Simulation summary

compound, space group, case, functional, smallest ħω of the three localized Cl modes in a rigid host lattice [meV], energy quantum of the second-highest of the three localised chlorine vibrations with the host held fixed [meV], highest of the three localised-mode energies of chlorine (frozen host) [meV]
hexagonal VN (vanadium nitride), P-6m2, "bound Cl–vacancy pair, with the vacancy on the N site,, Cl coordination: 6 V + 8 N", r2SCAN, 58, 58, 58